Calculated properties

Zn5NiSc6 (space group Cmmm), neutral antisite Zn on the Sc sublattice (Zn_{Sc}) (next to 1 Ni, 6 Sc and 7 Zn), 36-atom host supercell, chemical potentials taken from the elemental phases by GGA-PBEsol => defect formation energy 0.67 eV
AlCa2Sr, (110)-oriented slab, film thickness ~8 Å, plane indexed on the ordered lattice, Sc replacing the outermost Ca atoms by GGA-PBEsol => mean distance to the nearest neighbour 3.037 Å, height between the outermost atoms 6.188 Å, distance from a replaced site to the nearest atom of the rest of the film 2.881 Å
VCo(10-10) (space group P6_3/mmc), 8.1 Å slab by r²SCAN (remark: doubtful) => density of states within about 0.2 eV of the Fermi level 0.992 states/eV per atom, spin polarisation near the Fermi level -11.49 %, largest spin moment on one atom 1.822 μB
FrCuAs (space group C2/m), (010) surface, 8.3 Å film by r²SCAN+SOC => density of states within about 0.2 eV of the Fermi level 0.943 states/eV per atom
ZnCdMg2Te4(11-20) (space group R3m), 9.0 Å slab by HISS => electron affinity 3.18 eV
CuI2Br(001) (space group P2_1/m), 10.3 Å slab by HSE => ionization potential 6.16 eV
Pb4O2SBr2 (space group C2/m), atomically thin sheet, 1-layer by r²SCAN => electron affinity 3.51 eV
InHgCuTe3 (space group Cm) by OFR2 => calculated gap between filled and empty levels 0.000 eV
Sr6As2PAt3 (space group C2/m) by HSE => energy of formation -1.65 eV per atom
Nb2Hf2CN2 (space group Imm2) by r²SCAN+SOC => density of states within about 0.2 eV of the Fermi level 0.353 states/eV per atom
CuNiLa2Ge4 (space group C2), Pb incorporated on the Ge sublattice (Pb_{Ge}) (site 2 of 4), sublattice concentration 1/16 by r²SCAN => lattice constant a 4.367 Å, lattice constant b 17.10 Å, lattice constant c 4.302 Å, mean distance from the doped site to its 3 nearest neighbours 2.669 Å, change in volume per atom 1.996 %
ZrCa6Se8 (space group Fm-3m), neutral interstitial Ca (Ca_{i}), calculated in a cell of 30 atoms by TASK => calculated widest gap near the Fermi level 1.643 eV, calculated gap between filled and empty levels 0.000 eV
V2Fe3Pt3 (space group Pmmm), neutral Fe vacancy (site 3 of 3), 32-atom cell, from the pure elements by PET-OMat-S (machine-learned potential) => defect formation energy 1.51 eV
cubic TaKO3, Al incorporated on the Ta sublattice (Al_{Ta}), sublattice concentration 1/8 by r²SCAN => net spin moment of the cell 2 μB, largest spin moment on one atom 0.229 μB
PdV2 (space group Fd-3m), neutral vanadium vacancy (Vac_{V}), 24-atom supercell, Pd-rich conditions by vdW-DF3-opt1 (remark: doubtful: it includes the strain energy of another functional's geometry) => defect formation energy 0.76 eV
Zn2AgLa (space group Fm-3m), neutral La vacancy (V_{La}), 32-atom host supercell, chemical potentials taken from the elemental phases by PET-OMat-S (machine-learned potential) => defect formation energy 0.85 eV
Hf2TiMoC2N2 (space group C2) by r²SCAN => mean distance from Hf to its 6 nearest neighbours 2.227 Å
Al3Pt4MgCa2 (space group P-4m2), Zn incorporated on the Mg sublattice (Zn_{Mg}), sublattice concentration 1/4 by rMS-RPBEl (remark: doubtful: it includes the strain energy of another functional's geometry) => substitution energy 0.06 eV
CaNaP (space group F-43m) by HSE => energy of formation -0.91 eV per atom
D022 Pt3V, Cu incorporated on the vanadium sublattice (Cu_{V}), sublattice concentration 1/8 by r²SCAN (remark: doubtful) => lattice constant a 3.863 Å, lattice constant c 7.876 Å, mean distance from the doped site to its 12 nearest neighbours 2.770 Å, change in volume per atom -0.194 %
CuBa2O3 (space group Immm), Bi incorporated on the Cu sublattice (Bi_{Cu}), x_Bi = 11.1% by r²SCAN => lattice constant a 3.797 Å, lattice constant b 4.182 Å, lattice constant c 13.13 Å
PdTl2ClBr3(010) (space group Amm2), 10.1 Å slab by optB88-vdW => ionization potential 5.45 eV
YZrB4 (space group P6/mmm), (11-20) surface, 4.8 Å film by SG4 => work function 3.48 eV
Al2InSc4N7 (space group Cm), neutral antisite In on the Sc sublattice (In_{Sc}) (site 1 of 4), calculated in a cell of 42 atoms by r²SCAN => mean outward shift of the defect site's first shell of neighbours 0.047 Å, largest shift of a host atom 0.058 Å